hydrolysis of the Al–P bond in the AlP cluster model AlCl2(H2O)-PH2 by H2O in aqueous solution, +3 explicit H2O, pure H2O, hydrolysis by ωB97M-V/SMD//B3LYP-D4 (remark: this method missed its lab check; the metal has fewer neighbors than in many solids, so may react far more easily than its film; the metal may hold too few waters; ωB97M-V's barriers on metals are below measured ones) -> contribution of the gas-phase electronic energy to Δ‡G at T = 25 °C 23.8 kJ/mol, solvation contribution to the Gibbs free energy of activation (implicit solvent, 25 °C) 20.9 kJ/mol, ZPE contribution to ΔG‡ at 25 °C -9.9 kJ/mol, thermal enthalpy component of the free energy barrier at 25 °C -2.6 kJ/mol, activation entropy term −TΔS‡ at 25 °C 5.7 kJ/mol